Computed values

MgCd2S3 (P-3m1) was studied in HSE06 hybrid DFT, where its formation energy from the elements equals -0.91 eV per atom.

Within SG4, Ta3TiV6Cu2 (R3m, No. 160) (remark: doubtful: it includes the strain energy of another functional's geometry) is found to have a formation energy from the elements of 0.00 eV per atom.

TaWN (P4/nmm, No. 129) was studied in r2SCAN meta-GGA, where its B0 equals 338 GPa.

Within r2SCAN meta-GGA, FeBiO4 (Cmmm) is found to have a longitudinal sound velocity vl (polycrystalline) of 6.059 km s⁻¹, a transverse wave speed cT in a polycrystalline solid of 3.187 km s⁻¹ and a θD from elastic constants of 462.1 K.

Within HISS, a (11-20) slab of BiSF (P6_3mc, No. 186) (4.0 Å film) (remark: doubtful: it includes the strain energy of another functional's geometry) is found to have a surface energy γ of 0.26 J m⁻².

Within r2SCAN meta-GGA, an isolated sheet of PbGeI4 (C2/m, No. 12) (4 layers) is found to have an electron affinity χ of 3.79 eV.

A (110) slab of β-PbO2 (P4_2/mnm, No. 136) (3.5 Å film) was studied in optB86b-vdW (remark: doubtful), where its work function Φ equals 6.56 eV.

A (110) slab of RhCo (P4mm, No. 99) (5.5 Å film) was studied in r2SCAN meta-GGA (remark: doubtful: it includes the strain energy of another functional's geometry), where its surface energy γ equals 2.31 J m⁻².

A (010) slab of Au2GaSn2 (Cmc2_1, No. 36) (6.5 Å film) was studied in MGGAC (remark: doubtful: the k-mesh, or the interpolation on it, may be too coarse), where its work function Φ equals 4.39 eV.

The (11-20) surface of Cd2Zn3S2Se3 (R3m) (6.0 Å film) was studied in HSE06 hybrid DFT, where its mean nearest-neighbor separation equals 2.396 Å, its separation of the film's two opposite outermost atomic planes equals 4.719 Å and its closest atom–atom distance equals 2.268 Å.

A Bi atom occupying a Sb lattice site in CsSnSb (P6_3mc, No. 186) (1 in 8) was studied in PBE0, where its theoretical widest DOS gap near the Fermi level EF equals 0.926 eV and its theoretical E_LUMO − E_HOMO equals 0.926 eV.

Within HSE06 hybrid DFT, the (11-20) surface of ZrHgS2 (R-3m) (7.2 Å film) is found to have an ionisation energy of 5.49 eV.